| Formula | Symmetry | Theory | Remark | Mixing energy relative to CsCuZrN$_2$ and CsAuZrN$_2$ in the P$\bar{4}$m2 structure [meV atom⁻¹] |
|---|---|---|---|---|
| Cs3Cu2AuZr3N6 | C222 | PBE | doubtful: the cell and its end members may not have kept one structure | -5.883 |